First-principles data

Formula	Symmetry	System	Functional	Remark	Result
Ti-W-Al compound Ti3W3Al2	#155	Ta-for-W substitution, 1 in every 12 substituted	r2SCAN+SOC	-	DOS within ~0.4 eV of EF 0.982 states/eV per atom
PtNi2Al3	Pmmm	Ga substituting for Al (next to 6 Al, 6 Ni and 2 Pt), 1 in 12	DFT-PBEsol	-	DOS within ~0.4 eV of EF 0.417 states/eV per atom
NiSi2 (nickel silicide)	#225	Ag-for-Si substitution, 1 in every 16 substituted	DFT-r2SCAN	-	DOS within ~0.4 eV of EF 0.211 states/eV per atom
ZrPd2Si2 (zirconium palladium silicide)	#139	-	DFT-r2SCAN	-	DOS within ~0.4 eV of EF 0.480 states/eV per atom
Yb5Cu2Cd	Fmmm	-	DFT-PBEsol	doubtful	DOS within ~0.4 eV of EF 6.057 states/eV per atom
CrRh2Pt	P4/mmm	-	OFR2	-	DOS within ~0.4 eV of EF 1.086 states/eV per atom; spin polarization around the Fermi energy 36.70 %; largest local magnetic moment (spin contribution) 2.484 μ_B
Sr-Al-Sn compound Sr2Al3Sn	#166	Ca-for-Sr substitution, 1 in every 8 substituted	optB88-vdW	-	DOS within ~0.4 eV of EF 0.422 states/eV per atom
L1₂-ordered AgPt3	-	As-for-Ag substitution, 1 in every 8 substituted	DFT-PBEsol	-	DOS within ~0.4 eV of EF 0.836 states/eV per atom
La-Ir-Cu-Ga compound La2Ir4CuGa3	#115	neutral Ga-on-Ir antisite defect (site 1 of 3), 30 atoms per supercell	r2SCAN+D3(BJ)-ATM	-	DOS within ~0.4 eV of EF 0.446 states/eV per atom
Y-Cu-In compound YCuIn5	#123	neutral In-on-Y antisite defect, 28 atoms per supercell	DFT-HSE06	-	DOS within ~0.4 eV of EF 0.372 states/eV per atom
Y4GeBi2Te	P2/m	I substituting for Te, 1 in 4	DFT-HSE06	-	DOS within ~0.4 eV of EF 0.164 states/eV per atom
Ca3Cu2Ga9	Immm	-	DFT-r2SCAN	-	DOS within ~0.4 eV of EF 0.240 states/eV per atom
Mo3NbSe4Te4	#156	vanadium-for-Mo substitution (next to 6 Se), 1 in every 9 substituted	DFT (LDA)	-	DOS within ~0.4 eV of EF 0.461 states/eV per atom
AlB2-type MnB2	P6/mmm	Cd substituting for Mn, 1 in 8	DFT-HSE06	-	DOS within ~0.4 eV of EF 0.163 states/eV per atom; spin polarization around the Fermi energy -19.27 %; net magnetic moment of the simulation cell (spin only) 4.307 μ_B; largest local magnetic moment (spin contribution) 3.894 μ_B
Sc-Rh-Pt compound ScRh2Pt	#123	Ag-for-Rh substitution, x_Ag = 6.25%	OFR2	-	DOS within ~0.4 eV of EF 0.873 states/eV per atom
Ba2IrO6 (barium iridium oxide)	#186	Fe-for-Ir substitution, 1 in every 4 substituted	DFT-HSE06	-	DOS within ~0.4 eV of EF 0.212 states/eV per atom; spin polarization around the Fermi energy -35.13 %; net magnetic moment of the simulation cell (spin only) 5.261 μ_B; largest local magnetic moment (spin contribution) 2.236 μ_B
GeS	#38	-	rVV10	-	DOS within ~0.4 eV of EF 0.068 states/eV per atom
1T-NbTe2	#164	-	optB88-vdW	-	DOS within ~0.4 eV of EF 0.621 states/eV per atom
In6Al2N5P3	Cm	neutral P vacancy (site 2 of 3), 32-atom cell	DFT-PBEsol	-	DOS within ~0.4 eV of EF 0.116 states/eV per atom
Nb-Mo compound NbMo5	#12	-	DFT-HSE06	-	DOS within ~0.4 eV of EF 0.432 states/eV per atom
V3Au2	I4/mmm	neutral V vacancy (8-fold site), 25-atom cell	DFT-HSE06	-	DOS within ~0.4 eV of EF 0.603 states/eV per atom
CeCo3B2 (cerium cobalt boride)	#191	neutral Co-on-B antisite defect, 36 atoms per supercell	N12	-	DOS within ~0.4 eV of EF 0.967 states/eV per atom
Y2Rh2Zn	Immm	-	DFT-PBEsol	-	DOS within ~0.4 eV of EF 0.535 states/eV per atom; Hill shear modulus 38.07 GPa; Young's modulus (Voigt–Reuss–Hill average) 103.0 GPa; isotropic Poisson ratio (VRH) 0.352
C7Nb2Si3Ti2	#8	Mo-for-Nb substitution (site 2 of 2), 1 in every 6 substituted	DFT-r2SCAN	-	DOS within ~0.4 eV of EF 0.297 states/eV per atom